{"formula": "CaTiIr2", "sg": "P4/mmm", "case": "Ir-193 Mossbauer data", "xc": "DFT-r2SCAN", "isomer shift at Ir nuclei with respect to a metallic Ir absorber [mm/s]": 1.26}
{"formula": "SrIrAl9", "sg": "P63/mmc", "case": "Ir-193 Mossbauer data", "xc": "DFT-r2SCAN", "isomer shift at Ir nuclei with respect to a metallic Ir absorber [mm/s]": 0.87}
{"formula": "IrB (iridium monoboride)", "sg": "Cmcm", "case": "Ir-193 Mossbauer data", "xc": "DFT-r2SCAN", "isomer shift at Ir nuclei with respect to a metallic Ir absorber [mm/s]": 0.54}
{"formula": "IrAg2Zn8", "sg": "Immm", "case": "Ir-193 Mossbauer data", "xc": "DFT-r2SCAN", "isomer shift at Ir nuclei with respect to a metallic Ir absorber [mm/s]": -0.81}